We ran r2SCAN meta-GGA on an O atom (bonded to 1 In and 2 Ga; 3.13 Å from the defect) at an O vacancy holding two H (charge 0; as two H on metals; the missing O was bonded to 3 In and 1 Ga; nearest metals Ga at 1.9 Å, In at 2.3 Å, In at 2.4 Å, In at 2.8 Å and In at 3.6 Å) in a-InGaZnO4 at a low density of 5.53 g/cm³ (remark: such values missed their lab check; a learned potential made the glass; includes a lasting rearrangement of the glass) and found that its nuclear quadrupole coupling constant C_Q of ¹⁷O is 4.21 MHz and its quadrupole asymmetry parameter η is 0.69.